First-principles data

- m-HfO2, Al_{Hf}-S_{O} complex, charge 0, spin 1/2, on the O site with 3 Hf at a mean 2.08 Å, about C1 symmetry, nucleus: Hf with 7 O at 2.08 to 2.24 Å and 1 S at 3.02 Å, 3.02 Å from the atom with the most spin: DD-PBE0 on HSE06 geometries (remark: this charge is never the stable one) local spin population from Voronoi analysis -0.008 electrons